DFT results

HSE06 on r2SCAN geometries gives an O atom (bonded to 2 In and 2 Ga; 3.07 Å from the defect) at interstitial H (charge -1; as H on metal; nearest metals Ga at 1.6 Å, Ga at 2.0 Å, Ga at 2.4 Å, In at 3.1 Å and Ga at 3.2 Å) in amorphous In-Ga oxide (In:Ga = 1:5) (remark: such values missed their lab check; a learned potential made the glass; usually not the lowest form at this charge; the sign means little, as η is near 1) a quadrupole coupling C_Q of ¹⁷O of 1.74 MHz.

hybrid DFT (HSE06) predicts that a pair made of a substitutional Sc impurity at the Ga site and a N vacancy in gallium mononitride (μ_tot(q = 0) = 1 μB, μ_tot(q = -1) = 2 μB) (remark: the spin is unsure) has a mass-weighted displacement ΔQ between the charge states (0/-1) of 2.17 amu^½ Å and a largest displacement of an atom between the charge states (0/-1) of 0.12 Å.

DD-r2SCAN gives an oxygen divacancy in ferroelectric orthorhombic hafnium(IV) oxide (most favourable atomic arrangement for each defect charge) (remark: not checked against measurements) a relaxation volume (charge 0) of -4.0 Å³, a slope of the formation energy with tensile biaxial strain in the (001) plane (charge 0) of 20 meV/% and a slope of the formation energy with tensile strain under uniaxial stress along [100] (charge 0) of 6 meV/%.

RPBE//rev-vdW-DF2 predicts that the elementary step C₂H₂* → 2CH* on the Cu(111) surface (remark: the saddle has no imaginary mode on a rigid slab) has an activation barrier from the adsorbed reactant of 2.12 eV and an energy of the transition state relative to the gas-phase reactant of 1.37 eV.

ωB97M-V//ωB97X-D3(BJ) predicts that e + B(SiH₃)₃ → SiH₃ + B(SiH₃)₂+ + 2e (dissociative ionization, gas phase) (remark: not checked against measurements) has a thermochemical threshold energy at 0 K of 10.70 eV.

HSE06-D3(BJ) on r2SCAN+rVV10 geometries predicts that a parallel bilayer of WS2 on MoS2 in AbA AbA stacking (sites labeled bottom to top, uppercase for anions and lowercase for cations, strained to the same lattice parameter) (remark: not checked against measurements) has an electrostatic potential step (vacuum above minus below) of 8.3 mV.

hybrid DFT (HSE06) predicts that Sb on a lattice site in diamond (carbon) (μ_tot(q = +1) = 0 μB, μ_tot(q = 0) = 1 μB) has a transition level above valence band (+1/0) of 5.13 eV and a transition level below conduction band (+1/0) of 0.16 eV.

optB88-vdW//rev-vdW-DF2 predicts that SiH3CH3 adsorbed on Si-terminated IrSi(011) (axes b < a < c) precovered with 3.2 (Cp) per nm² (A = 1.57 nm²) (remark: the same calculation in rev-vdW-DF2 missed its lab check on clean surfaces; it may split as it lands; the clean surface's cell may differ in width) has a change in adsorption energy from the clean surface (positive if weaker) of -0.01 eV.

r2SCAN+rVV10 gives the reaction N-H* + Hf(NMe2)4 → N-Hf(NMe2)3* + HNMe2 (Hf(NMe2)4 = tetrakis(dimethylamido)hafnium) at a full inhibitor layer of hexafluoroacetylacetone (enol) (bound by Hhfac + NH2* → C5HO2F6* + NH3; 1.7 per nm²) on amorphous Si₃N₄, surface groups: 4.3 NH₂/nm² + 4.3 NH/nm² (supercell area of 1.16 nm²) (remark: one patch of a glass that a learned potential made; the slab has a lower form) a reacting H-N distance at the transition state (shortest of 4) of 1.02 Å, a reacting H-N distance at the transition state (longest of 4) of 3.30 Å, a reacting Hf-N distance at the transition state (shorter of two) of 2.23 Å and a reacting Hf-N distance at the transition state (longer of two) of 2.68 Å.

r2SCAN+rVV10//rev-vdW-DF2 predicts that MoF* dissociation to Mo* and F* on Mo(110) at a preadsorbed C coverage of 8.9 nm⁻² (A = 1.12 nm²) (remark: the same calculation in rev-vdW-DF2 missed its lab check on clean surfaces' barriers; the surface itself rearranges; the layer rearranges into a higher form than its reference, and a lower one may exist; the layer has a lower arrangement that the search missed; the barrier may be too high, as the path starts above the reactants' lowest state; may include a further rebuilding of the surface; the barrier may be too low, as DFT didn't follow the whole path) has an activation barrier from the adsorbed reactant of 1.10 eV.

DFT (r2SCAN) gives a pair made of a substitutional Sn impurity at the Ga site and an O vacancy in indium gallium zinc oxide (#10) (ordered cation arrangement, at the O site with 2 Ga and 2 Zn nearest neighbours, mean distance 1.99 Å, net magnetization 0 μB in charge state +3 and 1 μB in charge state +2, metastable structure in charge state +3) (remark: one charge is never the lowest (negative U); the pair isn't bound at some charges; one charge would lose its carrier to a band; such values missed their lab check) an emission width at 0 K (electron capture at charge +3) of 0.41 eV.

r2SCAN + one-dimensional multiphonon theory with HSE06 coupling predicts that a vacancy of Zr in monoclinic ZrO2 (P21/c) (net spin 1 μB at charge -1 and 0 μB at charge -2, in a metastable form at charge -1) (remark: one charge is never the lowest (negative U); depends on where the coupling is taken; such values missed their lab check badly, and real capture can be far faster) has a direct multiphonon capture cross-section at 300 K (electron capture at charge -1) of 2.2e-21 cm².

rev-vdW-DF2//r2SCAN+rVV10 predicts that atomic Cl adsorbed on Ge(111), with one H on each top Ge atom (coverage 0.80 per nm², reacted: HCl (with H from the surface, unbound)) (remark: not checked against measurements; other products may be lower) has a reactive adsorption energy from the gas (negative if exothermic) of -1.72 eV.

DD-RSH-CAM gives Sb on P's site in zinc-blende AlP (F-43m) a highest stable charge of 1 e and a lowest stable charge of 0.00 e.

PBE0-D3(BJ)/SMD//B3LYP-D4 with no outer waters predicts that WO₂(OH)₂(H₂O)₂ + C₃H₆O₃ = WO(C₃H₄O₃)(OH)₂(H₂O) + 2 H₂O (aqueous) (ligand, in any protonation state: L-lactate) (remark: not checked against measurements, and ωB97M-V/SMD's mean absolute error on binding constants is 8.1 log units) has a log10 of the equilibrium constant at 25 °C of 5.2.

HISS predicts that a Si dangling bond (backed by three Si, a centre of the Pb family) near the interface of Si₄O₅N₂/Si(001) interface (0.9 Å into the Si from interface 1, total charge 0, reaction: Si• + HF → Si-F + H) (remark: one path at one site in one model; the released atom ends up bonded, not free; an end point may not be fully relaxed; not checked against measurements) has an energy of the final state relative to the neutral dangling bond alone and HF in the gas of 0.15 eV and a reaction energy from separated reactants to separated products of 0.74 eV.

optB86b-vdW on r2SCAN geometries gives Ag on Ta's site in TaC (Fm-3m) (rich limits set by the pure elements or spontaneous vacancies, ignoring other compounds) (remark: not checked against measurements) a solution energy (Ta-rich, Ag from bulk Ag) of 4.89 eV and a solution energy (C-rich, Ag from bulk Ag) of 4.29 eV.

DFT (PBEsol) predicts that Cl substituting for Cu at the coincidence interface of Al-terminated θ-CuAl2(001) with Ti(0001) (one solute atom per 1.08 nm², matched at 3:15 surface cells, rotated by 15°, Ti strained by 0.1% and -3.6%) (remark: the same calculation in r2SCAN missed its lab check; an idealized interface, with no sites tried inside the Ti; the partner has distorted; the interface was relaxed in a higher electronic state; the conductor would break within itself first) has a Rice-Wang change in the work of separation per solute atom (negative if embrittling) (solute on the CuAl2 fracture surface) of -0.53 eV.

RPBE//rev-vdW-DF2 gives CCHCHCHCHC* → CCHCHCCHC* + H* on Ru(0001) (remark: not checked against measurements) a reaction energy (each species adsorbed separately) of -0.18 eV.

LC-ωPBE-D3(BJ)/SMD//B3LYP-D4 predicts that Si–Ge bond oxidation by aqueous HO₂⁻ in the Si(OSiH₃)(GeH₃)₂-GeH₃ cluster model of native-oxide-covered SiGe (3 additional explicit water molecules, 1 M etchant, stepwise oxidation) (remark: this method missed its lab check; the change with temperature is unreliable; rough, as its top isn't a saddle; ωB97M-V's barriers for Ge and SiGe are far above those from measured etch rates) has a log10 of the Eyring rate per bond in s⁻¹ (80 °C, 1 mol/L of etchant) of 5.1.

rev-vdW-DF2 on r2SCAN+rVV10 geometries predicts that one Ar atom on free-standing monolayer h-BN with a triangular nine-atom hole (six B and three N) whose 9 rim atoms each carry one H (remark: r2SCAN+rVV10 missed its lab check on the few such cases measured; partly strain, at r2SCAN+rVV10's lattice constant) has an energy relative to the free gas (at the transition state for passing through) of 0.079 eV and a barrier to pass through the sheet from its physisorption well of 0.197 eV.

harmonic transition-state theory on r2SCAN+rVV10//rev-vdW-DF2 predicts that the elementary step Al(CH₃CH(CH₂)CH₃)3Cl* → Al(CH₃CH(CH₂)CH₃)2Cl* + CH₃CH(CH₂)CH₃* over the Al-terminated (110) surface of Al₃Ta (remark: the same calculation in rev-vdW-DF2 missed its lab check on barriers; a pose with a barely broken bond is lower; an earlier saddle may be higher; only an estimate, as no saddle converged; further bonds break past the saddle) has a log10 of the backward rate constant in s⁻¹ (300 °C, per site at unit coverages) of 2.9.

r2SCAN+rVV10 gives the reaction SiMe3(NHSiMe3) → SiMe3* + NHSiMe3* (SiMe3(NHSiMe3) = hexamethyldisilazane) on clean TiN(100) surface (supercell area of 1.16 nm²) (remark: crowded by its periodic images) a Si-N distance at the transition state (a bond that the reaction breaks) of 2.25 Å, a lower bound on the transition state's imaginary frequency of 149 cm-1 and a zero-point correction to the transition-state energy (relative to the separated reactants) of 0.00 eV.

PW6B95-D3(BJ)//ωB97X-D3(BJ) gives the gas-phase oxidative addition Rh(MeCp) + Si2H6 → Rh(MeCp)(SiH3)2 (remark: the same calculation in ωB97M-V missed its lab check on transition metals' reaction enthalpies) a reaction enthalpy at 298 K of -216.7 kJ/mol.